Formula & Symmetry & Functional & Remark & ΔE_mix vs. Immm MoPt2 and Immm MoPd2 [meV/atom] \\
\hline
Mo4Pd7Pt & C2 & vdW-DF-C09 & doubtful: it includes the strain energy of another functional's geometry & -6.728 \\